Computed values

Compound  System  Theory  Mean Z* of Tb [e]  Mean Z* of Hf [e]  Mean Z* of Zr [e]  Mean Z* of O [e]
monoclinic (P21/c) Hf0.5Zr0.5O2 with Tb on 12.5% of the cation sites and compensating vacancies on 3.12% of the O sites  stress-free, one quasi-random Hf14Zr14Tb4O62 cell  r2SCAN+rVV10  3.97  5.12  5.19  -2.58